We ran DD-PBE0 on HSE06 geometries on Mo on Si's site in diamond cubic Si in Fd-3m (charge 0, spin 1, about Td symmetry, nucleus: Mo with 4 Si at 2.44 to 2.45 Å, part of the defect and with the most spin) (remark: transition-metal guests' couplings missed their lab check; the orbital term is left out, and may be large) and found that its isotropic ⁹⁵Mo hyperfine coupling a is 27.0 MHz and its axial ⁹⁵Mo hyperfine coupling b (A∥ = a + 2b) is 0.00 MHz.